Computed values

Within transition-state theory on r2SCAN+rVV10, the reaction Si-O + NH3 → Si-NH2 + H-O of one molecule with one Si-O bond in amorphous-phase Zn<sub>2</sub>SiO<sub>4</sub> (attack on Si with 4 O ligands, at one bond of length 1.6 Å selected for a low TS, leaving O attached to 1 Si and 1 Zn at 109° relative to the bond) (remark: not checked against measurements; a learned potential made the glass; other bonds change too; may be several orders of magnitude too high; the search is unsure in glasses with a metal; leaves out any barrier to the bond's final parting; includes a lasting rearrangement of the glass; no tunnelling or back reaction) is found to have a log10 of the number of reactions per bond per second at 25 °C when equilibrated with the gas at 1 bar of -4.7.
The reaction Si-H + NH3 → Si-NH2 + H2 of one molecule with one Si-H bond in amorphous silicon nitride with excess silicon and 13 at.% incorporated H (SiN:H, simulated as Si<sub>52</sub>N<sub>56</sub>H<sub>16</sub>) (at one 1.48 Å bond picked as typical, with the attacked Si bonded to H at 1.48, N at 1.75, N at 1.77 and Si at 2.41 Å, and the leaving H to 1 Si) was studied in transition-state theory on r2SCAN+rVV10 (remark: not checked against measurements; the glass is a bond-switching model; other bonds change too; no tunnelling or back reaction), where its log10 of the number of reactions per bond per second at 400 °C when equilibrated with the gas at 1 bar equals -6.1 and its log10 of the number of reactions per bond per second at 900 °C when equilibrated with the gas at 1 bar equals -1.2.